Computed values

Within r2SCAN with a full core hole, an O atom (neighbours Ga at 1.88 Å (which has 4 O), Zn at 1.95 Å (4 O), Ga at 1.98 Å (4 O), Zn at 2.26 Å (5 O)) in amorphous InGaZnO4 (non-defective cell, melt-quench realization 5, spectrum broadened by 1 eV, photon energies calibrated using the experimental ZnO peak) (remark: not checked against measurements; a learned potential made the glass) is found to have a σ_abs at the only O K-edge peak of 1.27 Mb.